| Formula | Symmetry | Case | Functional | Surface energy [J m-2] |
|---|---|---|---|---|
| Hf6Pt7Al16 | Fm-3m, cubic | (110) slab | r2SCAN | 1.84 |
| Cu2Al2TeSe3 | C2, monoclinic | (20-1) slab | r2SCAN+rVV10 | 0.58 |
| pyrite-type magnesium ditelluride | - | (100) slab | r2SCAN | 0.28 |
| Ag16Ga7B8AsS32 | I-4 | (110) surface | r2SCAN | 0.28 |
| ordered Hf0.5Zr1.5C | P-3m1, trigonal | (0001) slab | r2SCAN | 1.65 |
| Pt6ZnIn | P4/mmm | (001) surface | r2SCAN | 1.59 |
| Cu3AlSe4 | I-42m | (001) surface | r2SCAN | 0.53 |
| HfSeS | P3m1 | (10-13) surface | r2SCAN+D4 | 0.47 |
| molybdenum trichloride (MoCl3) | P-31c, trigonal | (0001) slab | r2SCAN+U+rVV10 | 0.11 |
| La3AlO | Pm-3m, cubic | (221) slab | r2SCAN+rVV10 | 1.24 |
| InGa2AlO6 | P-1, triclinic | (100) slab | r2SCAN | 0.60 |
| Hf2Te3 | R-3, rhombohedral | (2-1-16) slab | r2SCAN+rVV10 | 0.74 |
| NaGe3SbTe5 | R3m, rhombohedral | (10-17) slab | r2SCAN+rVV10 | 0.38 |
| ordered Ba0.875Sr0.125O2 | I-42m, tetragonal | (105) slab | r2SCAN | 0.64 |
| ThFe3Al2 | P6/mmm, hexagonal | (20-21) slab | r2SCAN | 1.71 |
| beta-magnesium molybdate | - | (010) slab | r2SCAN | 0.45 |